First-principles data

DFT-PBEsol run on amorphous SiO₂ with 4.1 OH/nm², band of the O-H stretch of hydrogen-bonded OH bonded to Si (mixed with the O-H stretch of weakly hydrogen-bonded OH bonded to Si; the higher in wavenumber of 2 such; one mode per cell) at the reacting site before the step O-H* + O-Si(nPr)Cl2* → (O)2Si(nPr)Cl* + HCl (earlier: Si(nPr)Cl3 binds at O-H and loses Cl as HCl), 1.5 nm² cell (remark: such values missed their lab check in r2SCAN+rVV10; one small patch, and a learned potential made the glass) finished: harmonic vibrational frequency = 3550 1/cm
DFT-PBEsol run on hydroxylated (1̄11) face of monoclinic-phase HfO₂ with singly coordinated OH at 2.3 nm⁻² and bridging OH at 2.3 nm⁻², band of the Mo-C stretch of C bonded to Mo and O (the higher in wavenumber of 2 such; one mode per cell) at the reacting site after the step Mo(CO)6 → Mo(CO)5* + CO, 1.3 nm² cell (remark: such values missed their lab check in r2SCAN+rVV10; the product may have lower forms) finished: harmonic vibrational frequency = 490 1/cm
DFT-PBEsol run on β-Si3N4(0001) with 6.0 NH2 and 6.0 NH per nm², band of the Si-N stretch of NH2 bonded to Si (one mode per cell) at the reacting site after the step N-Hf(NH2)(NMe2)2* + NH3 → N-Hf(NH2)2(NMe2)* + HNMe2 (earlier: Hf(NMe2)4 binds at N-H and loses NMe2 as HNMe2, then NH3 replaces the grafted group's NMe2 with NH2, releasing HNMe2), 1.5 nm² cell (remark: such values missed their lab check in r2SCAN+rVV10; another conformer than in r2SCAN+rVV10; the product may have lower forms) finished: harmonic vibrational frequency = 858 1/cm
DFT-PBEsol run on amorphous InGaZnO₄ with 6.9 OH/nm², band of the scissor of SiH2 bonded to two O (one mode per cell) at the reacting site after the step O-H* + O-SiH2(NEt2)* → (O)2SiH2* + HNEt2 (earlier: SiH2(NEt2)2 binds at O-H and loses NEt2 as HNEt2), 1.2 nm² cell (remark: such values missed their lab check in r2SCAN+rVV10; one small patch, and a learned potential made the glass; the product may have lower forms) finished: harmonic vibrational frequency = 946 1/cm
r²SCAN+rVV10 run on bare ruthenium (0001) substrate, band of the twist of CH2 bonded to C and three Ru (mixed with the rock of CH3 bonded to C; one mode per cell) at the reacting site before the step Et* → CH2=CH2* + H* (earlier: Et is adsorbed alone), 1.0 nm² cell (remark: such values missed their lab check in r2SCAN+rVV10) finished: harmonic vibrational frequency = 1346 1/cm, harmonic vibrational frequency upon H-to-D isotopic substitution = 998 1/cm
r²SCAN+rVV10 run on hydroxylated α-Al₂O₃(0001) (15.3 bridging OH/nm²), band of the antisymmetric Al-C stretch of CH3 bonded to Al (one mode per cell) at the reacting site after the step O-SiMe3* + AlMe3 → O-AlMe2* + SiMe4 (earlier: SiMe3(NMe2) binds at O-H and loses NMe2 as HNMe2), 1.4 nm² cell (remark: such values missed their lab check in r2SCAN+rVV10; the product may have lower forms; less sure, as it couples to atoms that were held) finished: harmonic vibrational frequency = 592 1/cm
r²SCAN+rVV10 run on Si(100)-(2×1), with one H on each dimer atom, band of the C-C stretch of CH3 bonded to C (mixed with the rock of CH3 bonded to C; the higher in wavenumber of 2 such; one mode per cell) at the reacting site after the step Si-H* + Ru(EtCp)(dmpd) → Si-Ru(EtCp)* + Hdmpd (dmpd = 2,4-dimethylpentadienyl), 1.2 nm² cell (remark: the product may have lower forms) finished: harmonic vibrational frequency = 1073 1/cm
r²SCAN+rVV10 run on bare molybdenum (110) substrate, band of the rock of CH3 bonded to N (the 2nd highest in wavenumber of 4 such; one mode per cell) at the reacting site before the step NMe2* → NMe* + CH3* (earlier: NMe2 is adsorbed alone), 1.1 nm² cell (remark: such values missed their lab check in r2SCAN+rVV10) finished: harmonic vibrational frequency = 1122 1/cm, harmonic vibrational frequency upon H-to-D isotopic substitution = 913 1/cm